DFT results

A-type La$_{2}$O$_{3}$(10$\bar{1}$1) slab, t$_{film}$ = 11.8 Å by r2SCAN meta-GGA (remark: doubtful: it includes the strain energy of another functional's geometry) → surface formation energy 1.3 J m-2
RhCuF$_{8}$(100) slab (Imm2, no. 44), t$_{film}$ = 6.2 Å by DFT (PBEsol) (remark: doubtful: it includes the strain energy of another functional's geometry) → surface formation energy 0.9 J m-2
epsilon-AuSn$_{2}$(100) slab, t$_{film}$ = 3.5 Å by r2SCAN meta-GGA (remark: doubtful: it includes the strain energy of another functional's geometry) → surface formation energy 0.5 J m-2
B20 NiSi(001) slab (P2$_{1}$3, no. 198), t$_{film}$ = 6.8 Å by MACE-MPA-0 (machine-learned potential) → surface formation energy 1.2 J m-2